Simulation summary

rhombohedral BaPt3 (space group R-3m), (10-10)-oriented surface, 7.9 Å thick film / HSE12s (remark: doubtful) / work function 3.61 eV
tetragonal ZrAu2 (space group I4/mmm), (100)-oriented surface, 7.1 Å thick film / r2SCAN / work function 4.07 eV
tetragonal LaFeIrSi2 (space group I-4m2), (100)-oriented surface, 10.2 Å thick film / PBEsol / work function 4.05 eV
BaSr2In3, (101)-oriented slab, around 8 Å thick, {310} surface in the parent cubic setting, substitutional Tl on the outermost In sites / PBEsol (remark: doubtful) / work function 2.96 eV
tetragonal LaIn6 (space group P4/nbm), (100)-oriented surface, 9.8 Å thick film / PBEsol / work function 3.86 eV
Ta4NiP (space group P4/mcc), (101) surface, 3.8 Å film / LDA / work function 3.98 eV
tetragonal Ca4Mg (space group I4/m), (001)-oriented surface, 10.0 Å thick film / PBEsol / work function 2.84 eV
rhombohedral BaPd2Ge (space group R-3m), (10-10)-oriented surface, 12.6 Å thick film / PBEsol / work function 3.42 eV
L12 Ni3Fe (space group Pm-3m), (311) surface, 5.3 Å film / LDA / work function 4.52 eV
PuSb (space group Fm-3m), (001) surface, 12.3 Å film / r2SCAN (remark: doubtful: the cell isn't fully relaxed) / work function 4.17 eV
Pt2In3, (0001)-oriented slab, roughly 11 Å in thickness, outermost In sites occupied by Ga / HSE06 (remark: doubtful) / work function 4.75 eV
hexagonal Ti6SnSb2 (space group P-62m), (10-10)-oriented surface, 6.2 Å thick film / r2SCAN+SOC / work function 4.06 eV
monoclinic Ti6CN2O3 (space group C2/m), (100)-oriented surface, 6.4 Å thick film / r2SCAN+D3(BJ)-ATM / work function 2.32 eV
tetragonal WPt2Ni (space group I4/mmm), (100)-oriented surface, 7.6 Å thick film / HSE06 / work function 5.51 eV
tetragonal SrRh2As2 (space group I4/mmm), (100)-oriented surface, 6.0 Å thick film / LDA / work function 4.33 eV
monoclinic TiPd2Au4 (space group C2/m), (100)-oriented surface, 13.5 Å thick film / r2SCAN / work function 4.79 eV
NbPd (space group C2/m), (100) surface, 18.1 Å film / HSE06 / work function 4.19 eV
InGaSeTe, Cd atom occupying an In lattice site in a sheet, 1/9 substitution / WC (remark: doubtful) / work function 4.91 eV
tetragonal Y3ScIn4 (space group P4/mmm), (110)-oriented surface, 12.9 Å thick film / r2SCAN+rVV10 / work function 3.77 eV
tetragonal Sc5Ru4In (space group P4/mmm), (110)-oriented surface, 4.5 Å thick film / LDA / work function 3.24 eV
Nb2VSe4 (space group C2/m), (010) surface, 6.9 Å film / r2SCAN (remark: not the ground state) / work function 4.70 eV
CaNbRh2, (110)-oriented slab, around 9 Å in thickness, indices relative to the ordered structure's axes / PBEsol / work function 3.64 eV
orthorhombic manganese aluminum germanide (space group Pnma), (100)-oriented surface, 6.2 Å thick film / PBEsol (remark: doubtful: a missing or small moment may come from starting with too little spin, or none) / work function 4.34 eV
Zr3Ga3Al, (100)-oriented slab, approximately 10 Å thick, indexed in the ordered unit cell, with In on the outermost Al sites / LDA / work function 4.11 eV